Computed values

At the PBEsol level, LiCa2Si3 in P6/mmm shows an E$_{form}$ of -0.45 eV per atom.

According to r2SCAN, monoclinic Tm$_5$GaTe$_4$ (thulium gallium telluride) in #12 has an E$_{form}$ of -1.35 eV per atom.

According to r2SCAN, trigonal Mo$_3$Au$_2$N$_2$ (molybdenum gold nitride) in #164 has an E$_{form}$ of -0.21 eV per atom.

At the r2SCAN level, RaCu9Al4 in I4/mcm shows an E$_{form}$ of -0.18 eV per atom.

According to r²SCAN+rVV10, monoclinic AgCd$_3$Pd(PO$_4$)$_3$ in #15 has an E$_{form}$ of -1.84 eV per atom.

According to r²SCAN+rVV10, monoclinic Mg$_7$Zn$_8$AlOF$_{31}$ in #8 has an E$_{form}$ of -3.21 eV per atom.

According to r2SCAN, orthorhombic SrYScO$_4$ (strontium yttrium scandium oxide) in #62 has an E$_{form}$ of -3.63 eV per atom.

At the r²SCAN+rVV10 level, orthorhombic Ba$_4$Ti$_2$O$_7$(O$_2$) in #51 shows an E$_{form}$ of -3.15 eV per atom.

At the r2SCAN level, triclinic Ca$_6$Lu$_4$CoNi$_{15}$GaSi$_3$ in #2 shows an E$_{form}$ of -0.38 eV per atom.

At the LDA level, orthorhombic TaGe$_2$ (tantalum germanide) in #62 shows an E$_{form}$ of -0.24 eV per atom.

According to r2SCAN, MgZn3Te4 in I-42m has an E$_{form}$ of -0.68 eV per atom.

At the optB86b-vdW level, monoclinic TaW$_{17}$MoS$_{35}$ (tantalum tungsten molybdenum sulfide) in #8 shows an E$_{form}$ of -0.82 eV per atom.